| formula | space group | system | functional | remark | result |
|---|---|---|---|---|---|
| product complex of the gas-phase ligand exchange Pt(CH3)3Cp + Al(CH3)3 → Pt(CH3)4 + Al(CH3)2Cp | - | S = 0 | ωB97M-V//ωB97X-D3(BJ) | not checked against measurements | ΔH(298 K) relative to separated reactants -22.4 kJ mol⁻¹ |
| Si | - | complex of Pt at a substitutional site and Bi at a substitutional site, M_tot = 0 μ_B at q = +1, M_tot = 1 μ_B at q = 0 | DD-r2SCAN | the spin is unsure; such values missed their lab check | ΔE_rel at q = +1, initial geometry q = 0 0.21 eV; ΔE_rel at q = 0, initial geometry q = +1 0.18 eV |
| Al(110) without adsorbates | - | recoil ejection of Al from the surface, Al launched straight out along the surface normal, 11×Al-Al bonds, 1.28 Å under the highest atom, A = 0.90 nm², T = 0 K | r2SCAN molecular dynamics | this method missed its lab check on differences between elements' cohesive energies; it passes close to another atom | recoil energy threshold 5.26 eV; Eth(recoil)/E_removal(frozen atoms) 1.22 |
| reaction AlH3(N(CH3)3)* → AlH2(N(CH3)3)* + H* on Ru(0001) precovered with 3.1 Me-amd per nm² | - | 1.59 nm² cell, Me-amd: N,N'-dimethylacetamidinate | RPBE//rev-vdW-DF2 | - | saddle-point energy with respect to the gaseous reactant 0.51 eV |
| Ga dangling bond back-bonded to three N atoms near the interface of SiO₂ on the polar faces of Al₀.₂₅Ga₀.₇₅N | - | 0.6 Å into the Al0.25Ga0.75N from interface 1, the metal face, (0001), of Al0.25Ga0.75N against SiO2, total charge 0, reaction: among the atoms of Ga-H + H2O, a step that breaks Ga-H and O-H and forms Ga-O and H-H | r²SCAN | one path at one site in one model; not checked against measurements | reaction energy ΔEr (EFS − EIS) 0.98 eV |
| gaseous As(tBu)Cl2 | - | name: (tert-butyl)dichloroarsine | binary-encounter-Bethe (BEB) theory on G0W0 levels//ωB97X-D3(BJ) | not checked against measurements | electron energy at the ionization cross section maximum 68 eV |
| zinc-blende BN | - | B-on-N antisite defect, charge -1, spin 1/2, about C3v symmetry, nucleus: B with 4 N at 1.56 to 1.57 Å, 4.02 Å from the atom with the most spin, mean of 3 alike | DD-PBE0 on HSE06 geometries | - | isotropic hyperfine parameter a for ¹¹B 9.69 MHz; dipolar hyperfine coupling T of ¹¹B (A∥ = a_iso + 2T) 1.59 MHz; ¹¹B quadrupolar coupling constant CQ -0.08 MHz; spin density integrated over the atom's Voronoi cell 0.011 electrons |
| (110) surface of ZnF₂ | - | ligand transfer F* + SOCl2 → Cl* + SOFCl, which hands Cl to a top Zn atom (originally bonded to 5 F), cell area 1.65 nm² | RPBE//r2SCAN+rVV10 | r2SCAN+rVV10 missed its lab check on barriers; a lower path may exist | E(TS) − E(adsorbed state) 0.45 eV; relative energy of the transition state, with the separated reactants as zero 0.66 eV; reverse barrier from the adsorbed products 0.07 eV |
| Zn_6/(2×1)-O/W(110) (θ_O = 0.5 ML, O at 3-fold hollow sites) | - | before reaction with the surface | r2SCAN+rVV10 | this method missed its lab check; a larger cell may hold a lower, longer shape; the flat form isn't level | energy difference between heaped or upright and flat-lying structures (former minus latter) 0.21 eV |
| H-capped Ge(100)-(2×1) dimer surface, one H per dimer atom, after Cl substitution of 3.1 H per square nanometre | - | removal of one surface atom as GeCl2(g), cell area 1.28 nm² | RPBE//r2SCAN+rVV10 | not checked against measurements; an upper bound | lowest-energy removal cost among the sites examined, any ligands taken off the surface 2.63 eV |
| amorphous SiO2 with 4.1 OH per nm² | - | gain peak (mostly the O-H stretch of hydrogen-bonded OH bonded to Si; the higher in wavenumber of 2 such) in the infrared difference spectrum (after less before, reacting groups only, field normal to the surface, 20 cm-1 line width) of the step O-H* + SiMe3(NC4H8) → O-SiMe2(NC4H8)* + CH4, 1.5 nm² cell | r2SCAN+rVV10 | not checked against measurements; one small patch, and a learned potential made the glass; the product may have lower forms | integrated absorption intensity A gained per cell, as for one IR line of equal height 12 km/mol |
| anatase-type TiO₂ containing 2 interstitial H and 1 Ti-site Pb for every 16 formula units | - | most stable configuration found, fully relaxed cell, C2 symmetry, ideal anatase axes with a ≤ b | PBEsol on r2SCAN+rVV10 geometries | not checked against measurements | average titanium Born charge along a 6.25 e; average Born dynamical charge of Ti along b 6.25 e; mean Ti Born charge Z* parallel to the c axis 5.55 e; average lead Born charge along a 3.29 e; average Born dynamical charge of Pb along b 3.29 e; mean Pb Born charge Z* parallel to the c axis 3.72 e |
| substrate-free Hf₀.₅Zr₀.₅O₂ film with a thickness of 6 cation layers, cut parallel to the (100) plane of the polar Pca21 crystal | - | polar axis c, Hf and Zr in alternating planes, 1×2 cell, bare, doped with 2 Dy for Hf and 1 O vacancy per 51 Å² cell, dopants in the second cation layer at the face with the lower vacuum level before doping | r2SCAN+rVV10 | not checked against measurements; the doped film is only metastable | mean Δ bond vector, doped vs undoped, cation layer 1 from the face with the higher undoped vacuum level 0.01 Å; mean Δ bond vector, doped vs undoped, cation layer 2 from the face with the higher undoped vacuum level 0.01 Å; mean Δ bond vector, doped vs undoped, cation layer 3 from the face with the higher undoped vacuum level 0.03 Å; mean Δ bond vector, doped vs undoped, cation layer 4 from the face with the higher undoped vacuum level 0.12 Å; mean Δ bond vector, doped vs undoped, cation layer 5 from the face with the higher undoped vacuum level 0.34 Å; mean Δ bond vector, doped vs undoped, cation layer 6 from the face with the higher undoped vacuum level 0.43 Å |
| formation of WO₂Cl and GeH₃Cl from WO₂Cl₂ and GeH₃ via gas-phase abstraction | - | - | CCSD(T)//ωB97X-D3(BJ) | the same calculation in ωB97M-V missed its lab check on activation energies; the saddle lies below the separated products; strong spin-orbit coupling is left out; its basis overbinds saddles with such heavy atoms, so the barrier is probably too low | Δ‡H at 298 K (doublet PES, referenced to separated reactants) 17.5 kJ mol⁻¹ |
| uncovered (111) face of palladium | - | surface Pd atom (bonded to 9 Pd, and to Br of the adsorbate; level with the adsorbate-free surface's top heavy atom; one of 3 alike) beside reacted HBr (split into Br (on Pd) and H (on Pd)), surface concentration Γ = 0.95 nm⁻² | r2SCAN+rVV10 | other products may be lower | minimum bond distance r_min(Pd–Pd) 2.70 Å; max. Pd-Pd bond distance 2.89 Å; Pd–Br bond length to the adsorbate 2.54 Å |
| nitrogen on the oxygen site near the interface of a-HfO₂ on a-In₃GaZn₂O₈ | - | interface 1, depth 2.6 Å into a-In₃GaZn₂O₈, CN(In) = 3, CN(Zn) = 1 | HSE06 | one site in one model; its depth differs with its charge | total spin moment in charge state +5 0.00 μB; N–O bond length, the shortest bond of the N atom, in charge state +5 1.211 Å; IAO-based partial atomic charge on N at total charge +5 0.35 e |
| hydroxylated (0001) surface of α-Al₂O₃ with a bridging OH density of 15.3 nm⁻² | - | reaction O-H* + CoCp(CO)2 → O-Co(CO)2* + CpH (first ligand exchange), surface supercell of 1.37 nm² | r2SCAN+rVV10 | this method missed its lab check on barriers | barrier height referenced to the adsorbed state 2.66 eV; ΔE‡ measured from the infinitely separated reactants 1.84 eV; reverse barrier from the adsorbed products 0.16 eV |
| interface-adjacent H interstitial in the Si₃N₄/GaN(11̄00) heterostructure | - | 3.4 Å into the amorphous Si3N4 from interface 2, bonded to 1 N at charge +1, bonded to 1 Si at charge -1, Fermi level at the VBM of GaN, against H2 molecules | HISS | one site in one model; not converged with the cell's size; not checked against measurements | ΔEf, charge state +1 -3.71 eV |
| Al₀.₇₅Sc₀.₂₅N:Ca,Si (4.17 and 4.17 cat%, respectively), layered hexagonal structure with the layers fixed flat | - | stress-free, Al₃₂Sc₁₂Si₂Ca₂N₄₈ SQS supercell, one configuration | r2SCAN+rVV10 | not checked against measurements | unit-cell edge length a 3.419 Å; lattice parameter c 4.267 Å |
| polar orthorhombic (Pca21) ZrO2 with Ce on 12.5% of the cation sites | - | (001) film at +2% biaxial strain, one quasi-random Zr28Ce4O64 cell, uniform polarization reversal through the tetragonal structure | r²SCAN | not checked against measurements | energy of the polarization-reversed state with respect to the starting state, for a fixed dopant arrangement 2.4 meV per formula unit; spontaneous polarization Ps (half the switched charge along c) 37.3 μC/cm² |
| RhSi | Pnma | Sn migration by the interstitial mechanism, axes b < a < c | r²SCAN | - | Bader atomic charge of tin in the transition-state configuration 0.67 e; magnetic moment of Sn at the transition state 0 μB; transition-state relaxation volume 30.0 Å^3; shortest Sn–Rh separation in the transition-state geometry 2.47 Å; shortest Sn–Si separation in the transition-state geometry 2.51 Å |
| amorphous oxide with a metal composition of In:Ga:Zn = 2:1:1 | - | O vacancy holding one H (charge 0; as H on metal; the missing O was bonded to 3 In and 1 Zn; nearest metals In at 2.0 Å, In at 2.1 Å, In at 2.4 Å, Zn at 2.5 Å and Zn at 3.5 Å) | HSE06 | not checked against measurements; a learned potential made the glass; it may ionize in a larger cell | energy measured from the midpoint of the two neighbouring charge states' energies (never thermodynamically stable if positive) 0.64 eV |
| amorphous In-Ga-Zn oxide (In:Ga:Zn = 3:1:1) | - | O atom (neighbours In at 2.01 Å (which has 4 O), In at 2.14 Å (5 O), In at 2.24 Å (6 O); 2.52 Å from the defect) at an O vacancy (charge 0; the missing O was bonded to 2 In and 1 Ga; nearest metals In at 1.6 Å, Ga at 1.7 Å, In at 2.2 Å, In at 3.1 Å and Zn at 3.5 Å) | r²SCAN | not checked against measurements; a learned potential made the glass; with the core hole its sign may differ | initial-state oxygen 1s core-electron binding energy minus its mean value in the film without defects 0.22 eV; initial-state contribution to the O 1s binding energy shift, referenced to the same atom with no defect present 0.53 eV |
| zinc-blende CdS | F-43m | Pt on Cd's site | r2SCAN with HSE06 band edges | spin-orbit coupling matters here, and is left out; less sure for a partly filled d or f shell | (+1/0) donor level above the valence band 0.95 eV; (+1/0) donor level below the conduction band 1.16 eV; (0/-1) acceptor level above the valence band 1.76 eV; (0/-1) acceptor level below the conduction band 0.34 eV |
| amorphous indium gallium oxide with an atomic In:Ga ratio of 2:1 | - | Ga atom (neighbours O at 1.83, 1.83, 1.90 and 1.92 Å; nearest metal In at 3.22 Å; 2.23 Å from the defect) at interstitial H (charge +1; as a hydroxyl; nearest metals Ga at 2.2 Å, Ga at 2.5 Å, In at 2.7 Å, In at 2.8 Å and Ga at 2.8 Å) | LAK ΔSCF on r2SCAN geometries | not checked against measurements; a learned potential made the glass; without the cell's charged background, about 0.2 eV higher per unit of positive charge | core-electron binding energy shift ΔCEBE of Ga 2p from the Ga mean in the defect-free film 0.29 eV |
| amorphous In-Ga-Zn oxide (In:Ga:Zn = 3:2:1) | - | O atom (bonded to 3 In; 3.67 Å from the defect) at an O vacancy (charge +2; the missing O was bonded to 4 In; nearest metals In at 2.4 Å, In at 2.4 Å, In at 2.6 Å, In at 2.7 Å and Ga at 3.3 Å) | LAK on r2SCAN geometries | such values missed their lab check; a learned potential made the glass; includes a lasting rearrangement of the glass | oxygen-17 quadrupolar coupling C_Q 5.02 MHz |
| tetragonal MgF₂ | - | Be dopant on a Mg site | r2SCAN with HSE06 band edges | - | highest stable charge state 1 e; lowest stable charge state q 0.00 e |
| amorphous oxide with a metal composition of In:Ga:Zn = 2:3:1 | - | In atom (bonded to 6 O; 2.60 Å from the defect) at interstitial H (charge +1; as a hydroxyl; nearest metals In at 2.5 Å, In at 2.6 Å, In at 2.8 Å, In at 2.9 Å and Ga at 3.1 Å) | r²SCAN | such values missed their lab check, which had only other elements; a learned potential made the glass | ¹¹⁵In quadrupolar coupling constant C_Q 156 MHz; EFG asymmetry parameter η 0.79 |
| Li-doped polar orthorhombic HfO₂ (Pca2₁) with Li on 6.25% of cation sites and charge-compensating vacancies on 4.69% of O sites | - | unstressed, one Hf₃₀Li₂O₆₁ SQS, +P to −P along the lowest unconstrained path located, 32 f.u. switched | r²SCAN | not checked against measurements | energy barrier for polarization reversal 14.0 meV per formula unit |
| m-ZrO₂ (1̄11) slab in vacuum (P21/c, 6 cation layers) | - | 2×1, no adsorbates, 2 Y_Zr + 1 V_O / 89 Å², dopants mid-film | one-shot HSE06 on r2SCAN+rVV10 orbitals and geometries | not checked against measurements; the k-mesh can miss a band edge | ionisation energy on the higher-vacuum-level side 7.60 eV; ionisation energy I measured to the lower of the slab's two vacuum levels 7.46 eV; depth of the conduction band minimum below the higher of the two surface vacuum levels 2.61 eV; electron affinity χ at the face with the lower vacuum level 2.46 eV; calculated band-gap energy (counting any surface states) 4.99 eV |
| Cu substituting for Al at the coincidence interface of NiAl(110) with Ta-terminated WC-type TaN(0001) | - | solute coverage 1 atom per 1.51 nm², 13:20 coincidence cell, 16.1° rotation, TaN strained 1.5% and -0.6% | r²SCAN | this method missed its lab check; an idealized interface, with no sites tried inside the TaN; the host has moments that may be an artifact; the conductor would break within itself first | Rice-Wang change in work of separation per solute atom, solute on the TaN fracture surface (negative if embrittling) 1.85 eV; change in interfacial work of separation ΔW_sep per area, solute on the TaN side after fracture 0.20 J/m2 |
| second transition state in the aqueous cleavage of the Zr-N bond of Zr(OH)3-NHZr(OH)3 (a cluster model of the oxidised surface of a nitride of Zr) by H2O2 (keeping its O-O bond) | - | 3 further explicit waters, etchant at 1 mol/L, a path on which the metal first binds the new group; at this point: H transfer | ωB97M-V/SMD//B3LYP-D4 | - | Zr–N(leaving group) Wiberg bond index 0.42; partial charge on the central Zr from IAO population analysis 1.70 e; partial charge on the leaving nitrogen from intrinsic atomic orbital analysis -0.97 e |